First-principles data

compound	space group	system	method	volume [Å³/atom]
Li2MnCl4	I-42m	ε_biax = +2.4% in the (001) plane	SOGGA	23.6
MoAl2	I4/mmm	-	r2SCAN	15.2
AlGa3AsSb3	P3m1	ε_biax = +1% in the (0001) plane	PBEsol	27.7
TiSnPt2S8	C2/m	-	r2SCAN	21.1